Simulation summary

V_O + 2H defect close to the a-HfO2/1L-MoS2 interface, 1.1 Å from interface 1 on the amorphous HfO2 side by HSE06+D3(BJ) (remark: one site in one model; the defect moves or rebonds away from this site; a lower structure may be missing; the passivant doesn't stay bonded at the defect; not checked against measurements) -> binding energy (positive if bound) relative to 2 separate atoms of interstitial H 5.4 Å into the amorphous HfO2 (Fermi level at the VBM of monolayer MoS2) -1.21 eV, binding energy (positive if bound) relative to 2 separate atoms of interstitial H 5.4 Å into the amorphous HfO2 (Fermi level at mid-gap of monolayer MoS2) -1.21 eV, binding energy (positive if bound) relative to 2 separate atoms of interstitial H 5.4 Å into the amorphous HfO2 (Fermi level at the CBM of monolayer MoS2) -1.21 eV